Calculated properties

HfTaCo2 (#225)
functional: r2SCAN meta-GGA
calculated bandgap: 0.0 eV

Sc3Cu4Ge4 (#71)
functional: r2SCAN meta-GGA
volume per atom: 16 Å³/atom

Pb2OBrCl (#67)
functional: r2SCAN+rVV10
formation enthalpy: -1.3 eV per atom

TlCdF3 (#160)
functional: HSE06 hybrid DFT
calculated bandgap: 5.3 eV

Li2SrCu2P2 (#194)
functional: HSE06 hybrid DFT
formation enthalpy: -0.8 eV per atom

Rb2Mn3Te4 (#72)
functional: r2SCAN meta-GGA
net spin moment: 0.0 μB/atom

C3O3N3Cl3 (#15)
functional: r2SCAN+D4
net spin moment: 0.0 μB/atom

LiCa2H4 (I4/mmm)
functional: r2SCAN meta-GGA
volume per atom: 12 Å³/atom

HfFe2Si2 (#139)
functional: r2SCAN meta-GGA
highest magnetic moment on any atom: 2.51 μ_B
spontaneous magnetization: 0.00 T
Fermi-level spin polarization magnitude: 0.0 %
min(E_non-FM) − EFM: -18 meV per magnetic atom

IrBi2 (#14)
functional: r2SCAN meta-GGA
ρ: 13.22 g/cm³
crystal binding energy relative to isolated atoms: 3.88 eV per atom
D(EF): 0.354 per eV per atom

CdZn(OH)4 (#9)
functional: HSE06 hybrid DFT
calculated minimum direct energy gap: 3.87 eV

Mg2Mn2AsCl5 (#164)
functional: r2SCAN+U+rVV10
formation enthalpy: -1.6 eV per atom

C3H3N3Cl4 (C2)
functional: r2SCAN+rVV10
net spin moment: 0.0 μB/atom

YPdZnSi2 (I-4m2)
functional: r2SCAN meta-GGA
volume per atom: 17 Å³/atom

AgTe (#59)
functional: r2SCAN meta-GGA
formation enthalpy: 0.0 eV per atom

ScHfFe4 (#216), double counting: fixed, kelvin: 600
functional: PBEsol+DMFT at 600 K with a fixed double counting, paramagnetic
paramagnetic DMFT band gap: 0.0 eV
mass enhancement m*/m from DFT+DMFT: 2.3
DMFT Sommerfeld coefficient per mole of formula units: 42.4 mJ/(mol K²)
largest PM-state long-lived site magnetic moment along one axis calculated with DMFT: 1.0 μ_B
largest DMFT instantaneous local moment m_inst along the spin quantisation axis: 2.04 μ_B

Cs2LiBiF6 (Fm-3m)
functional: r2SCAN+rVV10
volume per atom: 17 Å³/atom

MgCrNb2O6 (R3)
functional: r2SCAN meta-GGA
volume per atom: 11 Å³/atom

BaHfTe3 (#194)
functional: r2SCAN meta-GGA
formation enthalpy: -1.4 eV per atom

VNiP (#129)
functional: r2SCAN meta-GGA
net spin moment: 0.0 μB/atom

Ag2PdCl4 (#64)
functional: HSE06 hybrid DFT
formation enthalpy: -0.6 eV per atom

KAgSe (#187)
functional: r2SCAN meta-GGA
high-frequency dielectric constant ε∞ (r2SCAN): 6.97

Yb3Mg2Ga (#164)
functional: r2SCAN meta-GGA
volume per atom: 26 Å³/atom

TlCrS2 (#164)
functional: r2SCAN+rVV10
ρ: 6.49 g/cm³
formation energy ΔEcp relative to the most competing phases: 5 meV per atom
crystal binding energy relative to isolated atoms: 3.91 eV per atom

CuC2O4·2H2O (#12)
functional: r2SCAN+rVV10
highest magnetic moment on any atom: 0.71 μ_B
spontaneous magnetization: 0.00 T
min(E_non-FM) − EFM: -46 meV per magnetic atom

Gd2PdPt3Ge4 (#115)
functional: r2SCAN meta-GGA
calculated bandgap: 0.0 eV

Zn(OH)2·H2O (#7)
functional: r2SCAN meta-GGA
formation enthalpy: -1.2 eV per atom

CsNiO2 (#122), start: r²SCAN
functional: spin-polarised G₀W₀@r2SCAN
E(lowest empty d) − E_CBM (G0W0, r2SCAN starting point): 0.00 eV

Cs2Cu3Te2F (#166)
functional: DFT (PBE)
formation enthalpy: -0.8 eV per atom

Sm2(OH)3F3 (#6)
functional: vdW-DF-cx
remark: 4f levels left out
calculated minimum direct energy gap: 5.37 eV

ZnBe2N2 (#115)
functional: r2SCANh
formation enthalpy: -0.8 eV per atom

Cr3Ni (#123)
functional: r2SCAN meta-GGA
volume per atom: 13 Å³/atom